DFT results

Compound; Space group; Case; Functional; Remark; Result
hexagonal ZrPdAg; No. 194; (10-10)-oriented surface, film thickness 12.3 Å; rev-vdW-DF2; -; DOS within ~0.2 eV of E_F 0.782 states/eV per atom
monoclinic Cu2SiSe3; No. 9; (0 1 0)-oriented surface, film thickness 17.4 Å; PBEsol+U; -; calculated lowest direct bandgap 0.963 eV
trigonal GaAl2As3; No. 156; (11-20)-oriented surface, film thickness 6.0 Å; MACE-MPA-0 (machine-learned potential); -; surface energy γ 0.6 J/m^2
monoclinic Y2FeC2; No. 12; neutral V_Y (5-fold site), 30-atom supercell, referenced to the pure elements; r²SCAN; -; formation energy E_f 4.5 eV
triclinic Cd2Zn2Hg2S5Te; No. 1; -; B3LYP; -; calculated band-gap energy 1.9 eV
monoclinic Sc4N2Se3; No. 12; -; HSE06; -; "lattice parameter a 12.51 Å; b 3.681 Å; unit-cell parameter c 9.560 Å; ρ_calc 4.318 g/cc; mean nearest-neighbor separation 2.230 Å; angle β between the conventional lattice vectors a and c 129.0 deg"
orthorhombic Hf3Rh2PdGaAl2; No. 38; (0 1 0)-oriented surface, film thickness 6.2 Å; GGA-PBEsol; -; work function Φ 4.2 eV
Co4Ni4Cu5Ru; Pm; -; SevenNet-0 (machine-learned potential); -; compression modulus 186 GPa
monoclinic TiV2Se6; No. 12; 2D slab, 2 ML; rVV10; -; "mean nearest-neighbor separation 2.517 Å; thickness d from the bottommost to the topmost atom 9.536 Å; mean interlayer distance 6.347 Å"
ZrSnS2Se2; P-3m1; Al substituting for Sn, 1 in 4; LDA; doubtful; substitution energy -1.0 eV
trigonal PdNiCuIn2; No. 156; -; GGA-PBEsol; -; compression modulus 119 GPa
NiTi; Pnma; (010) surface, 6.1 Å film; HSE06; -; work function Φ 4.3 eV